First-principles data

Calculations on an F atom (bonded to 2 In of the surface) of reacted SiF4 (split into F3Si (on O) and F (on In)) on (111)-oriented bixbyite In2O3 with a bare surface (θ = 0.56 nm⁻²) with PBEsol ΔSCF on r²SCAN+rVV10 geometries (remark: not checked against measurements; other products may be lower) yield a F 1s binding energy shift relative to F bonded to Si in gas-phase SiF4 of -5.88 eV.
With HSE06 ΔSCF on r²SCAN+rVV10 geometries, we obtain for an F atom (in C4F5; bonded to C; F-C 1.36 Å) of reacted hexafluorobutadiene (split into C4F5 (on O) and F (on Hf)) on aminated m-HfO2(001) surface with bridging NH2 and bridging OH coverages of 3.8 and 3.8 nm⁻², respectively (θ = 0.95 nm⁻²) (remark: not checked against measurements; the surface is metastable, as it has a lower form; other products may be lower; less sure, as electrons probably drifted into a level that the hole pulls down) a core-level F 1s binding-energy shift relative to F bonded to C in gaseous C4F6, F-C 1.35 Å of -2.03 eV.
With r²SCAN ΔSCF on r²SCAN+rVV10 geometries, we obtain for an F atom (bonded to Ta; F-Ta 1.84 Å) of intact adsorbed TaF5 on clean Cu(111) (θ = 1.14 nm⁻²) (remark: not checked against measurements; a charge-transfer final state, so the main line may lie higher) a ΔE_B(F 1s) + Φ(adsorbate-free surface), relative to the average over 5 F bonded to Ta in gaseous TaF5 of -2.58 eV and a final-state (screening) part of the F 1s shift (relative to F bonded to Ta in gaseous TaF5, a mean over 5 such atoms, after adding the adsorbate-free surface's work function) of -2.43 eV.
With r²SCAN ΔSCF on r²SCAN+rVV10 geometries, we obtain for an F atom (in F4Mo; bonded to Mo, and to Ga of the surface) of the adsorbed product of the step O-H* + O-MoF5* → (O)2MoF4* + HF (earlier: MoF6 binds at O-H and loses F as HF) on amorphous InGaZnO4 with 6.9 OH per nm² (coverage 0.86 per nm²) (remark: not checked against measurements; one small patch, and a learned potential made the glass; the surface is metastable, as it has a lower form; the product may have lower forms) a F 1s binding energy shift relative to F bonded to Mo in gas-phase MoF6 of -2.80 eV, an initial-state contribution to the F 1s core-level shift relative to F bonded to Mo in gas-phase MoF6 of -1.98 eV and a final-state contribution to the F 1s core-level shift relative to F bonded to Mo in gas-phase MoF6 of -0.82 eV.
Calculations on a Va_Si-F_C pair in 4H-silicon carbide (4H polytype, charge -3, on the Si site with 4 C at 1.88 to 1.89 Å and the C site with 4 Si at 1.88 to 1.90 Å, atom: F with 1 Si at 1.62 Å, part of the defect) with r²SCAN ΔSCF (remark: such values missed their lab check, which had only other elements) yield a F 1s XPS chemical shift vs. F on the C site (q = +1) of -3.34 eV, an initial-state contribution to the F 1s core-level shift relative to substitutional F on the C site in charge state +1 of -3.38 eV and a F 1s XPS shift due to final-state effects (referenced to fluorine substituting for carbon in the +1 charge state) of 0.04 eV.
With r²SCAN ΔSCF on r²SCAN+rVV10 geometries, we obtain for an F atom (bonded to Si of the surface; F-surface Si 1.59 Å; one of 3 alike) of reacted SF6 (split into F2S (on N) and 4 × F (on Si)) on clean β-Si3N4(0001) surface (θ = 0.67 nm⁻²) (remark: not checked against measurements; the surface is metastable, as it has a lower form; other products may be lower) a F 1s binding energy shift relative to F bonded to S in gas-phase SF6 of -3.36 eV, an initial-state contribution to the F 1s core-level shift relative to F bonded to S in gas-phase SF6 of -1.64 eV and a final-state contribution to the F 1s core-level shift relative to F bonded to S in gas-phase SF6 of -1.72 eV.
Calculations on a F_O-C_O pair in α-aluminum oxide (charge -3, atom: F with 2 Al at 1.78 to 1.89 Å and 2 O at 2.26 to 2.28 Å, part of the defect) with r²SCAN ΔSCF (remark: such values missed their lab check, which had only other elements) yield a F 1s XPS chemical shift vs. F on the O site (q = +1) of -4.32 eV, an initial-state contribution to the F 1s core-level shift relative to substitutional F on the O site in charge state +1 of -4.14 eV and a F 1s XPS shift due to final-state effects (referenced to fluorine substituting for oxygen in the +1 charge state) of -0.18 eV.
With RPBE ΔSCF on r²SCAN+rVV10 geometries, we obtain for an F atom (bonded to C; one of 6 alike) of intact adsorbed hexafluoroacetylacetone (enol) on clean Al(111) (θ = 0.91 nm⁻²) (remark: not checked against measurements; the hole is probably overscreened in this small cell) a core-level F 1s binding-energy shift (relative to F bonded to C in gaseous Hhfac, a mean over 6 such atoms, after adding the adsorbate-free surface's work function) of -2.05 eV.
With PBEsol ΔSCF on r²SCAN+rVV10 geometries, we obtain for an F atom (bonded to Si of the surface) of reacted hexafluorobutadiene (split into C4F5 (on Si) and F (on Si)) on (2×1)-reconstructed Si(100) surface with one Si–OH and one Si–H per dimer, all Si–OH on the same side of the row (θ = 0.85 nm⁻²) (remark: not checked against measurements; the surface is metastable, as it has a lower form; other products may be lower) a core-level F 1s binding-energy shift relative to F bonded to C in gaseous C4F6, F-C 1.35 Å of -3.62 eV.
Calculations on an F atom (bonded to Ga of the surface; F-surface Ga 1.75 Å) of reacted SF6 (split into F3S (on N), F (on N) and 2 × F (on Ga)) on bare GaN(10-10) (coverage 1.01 per nm²) with r²SCAN ΔSCF on r²SCAN+rVV10 geometries (remark: not checked against measurements; other products may be lower) yield a F 1s binding energy shift relative to F bonded to S in gas-phase SF6 of -6.40 eV, an initial-state contribution to the F 1s core-level shift relative to F bonded to S in gas-phase SF6 of -4.20 eV and a final-state contribution to the F 1s core-level shift relative to F bonded to S in gas-phase SF6 of -2.20 eV.
With PBEsol ΔSCF on r²SCAN+rVV10 geometries, we obtain for an F atom (bonded to B) of intact adsorbed BF3 on clean monoclinic ZrO2(-111) surface (θ = 0.75 nm⁻²) (remark: not checked against measurements) a F 1s binding energy shift relative to F bonded to B in gas-phase BF3 of -3.73 eV.
With PBEsol ΔSCF on r²SCAN geometries, we obtain for a Va_Ti-F_O pair in rutile titania (P4_2/mnm, No. 136) (charge -3, atom: F with 2 Ti at 1.95 to 2.02 Å, part of the defect) (remark: such values missed their lab check, which had only other elements) a F 1s XPS chemical shift vs. F on the O site (q = +1) of -0.62 eV.
Calculations on an F atom (in F6W; bonded to W; one of 2 alike) of reacted WF6 (split into F5W (on O and Zn) and F (on Zn)) on wurtzite ZnO(10-10) face after fluorination to 11.9 F atoms per nm² (θ = 0.75 nm⁻²) with HSE06 ΔSCF on r²SCAN+rVV10 geometries (remark: not checked against measurements; the surface is metastable, as it has a lower form; other products may be lower; less sure, as electrons probably drifted into a level that the hole pulls down) yield a F 1s binding energy shift relative to F bonded to W in gas-phase WF6 of -1.19 eV.
Calculations on an F atom (in C5HF6O2; bonded to C; one of 6 alike) of reacted hexafluoroacetylacetone (enol) (split into C5HF6O2 (on Si) and H (on O)) on dehydrated amorphous SiO2 with strained, exposed Si sites and 1.4 free OH/nm² (θ = 0.69 nm⁻²) with r²SCAN ΔSCF on r²SCAN+rVV10 geometries (remark: not checked against measurements; one small patch, and a learned potential made the glass; the surface is metastable, as it has a lower form; other products may be lower) yield a F 1s binding energy shift with respect to F bonded to C in Hhfac vapor, average of 6 like atoms of -0.69 eV, an initial-state part of the F 1s shift (relative to F bonded to C in gaseous Hhfac, a mean over 6 such atoms) of -0.08 eV and a final-state (screening) part of the F 1s shift (relative to F bonded to C in gaseous Hhfac, a mean over 6 such atoms) of -0.61 eV.